Calculated properties

crystal & symmetry & method & result \\
\hline
Ca2GaGeN & P21/m & r2SCAN & shortest Ga–N distance 1.88 Å; shortest Ca–N distance 2.32 Å; shortest Ga–Ge distance 2.40 Å \\
SrYAgTe$_3$ & Cmcm, no. 63 & r2SCAN+rVV10 & shortest Ag–Te distance 2.77 Å; shortest Y–Te distance 3.10 Å; shortest Sr–Te distance 3.33 Å \\
KGaCr$_2$O$_8$ & C2/m, no. 12 & r2SCAN & shortest Cr–O distance 1.59 Å; shortest Ga–O distance 1.96 Å; shortest K–O distance 2.78 Å \\
Mg$_3$In$_2$F$_8$ & C2/m, no. 12 & r2SCAN+rVV10 & shortest Mg–F distance 1.97 Å; shortest In–F distance 2.35 Å \\
BaGa$_2$O$_4$ & P6$_3$22, no. 182 & r2SCAN & shortest Ga–O distance 1.82 Å; shortest Ba–O distance 2.88 Å \\
Nb2AlC MAX phase & P63/mmc & r2SCAN & shortest Nb–C distance 2.18 Å; shortest Nb–Al distance 2.87 Å \\
BaSrHfSnO$_6$ & F$\bar{4}$3m, no. 216 & r2SCAN & shortest Sn–O distance 2.05 Å; shortest Hf–O distance 2.07 Å; shortest Ba–O distance 2.91 Å; shortest Sr–O distance 2.91 Å \\
Sr2ZnIrO6 & I4/m & r2SCAN & shortest Ir–O distance 1.93 Å; shortest Zn–O distance 2.05 Å; shortest Sr–O distance 2.58 Å \\